According to r2SCAN meta-GGA, Bi substituting for Cu at the Σ9 (221)[1-10] symmetric tilt grain boundary in fcc Cu (one Bi atom per 0.39 nm² of boundary, pulled along its normal at 0 K with the lateral lattice held, 80-site bicrystal 5.1 Å across at its narrowest with boundaries 12 Å apart) (remark: not checked against measurements; less sure, as a step didn't converge; a rearranged structure's, as it gave way in part first, so it may depend much on the loading steps; usually a few % past an instability) has an ideal tensile strength (ITS, max. normal stress) of 10.0 GPa.

At the RPBE level, an ordered alloy with In substituting for 1 of 16 Mo atoms in molybdenum (Im-3m) (neutral Mo15In cell of symmetry Pm-3m, in tension along [100], other stresses relaxed) (remark: not checked against measurements; earlier instabilities weren't tested) shows an ideal tensile strength σ_ideal at the first Cauchy stress maximum of 20.3 GPa, a nominal tensile strain at the stress maximum of 11.2 % and a change in ideal tensile strength relative to the pure host of -26.0 %.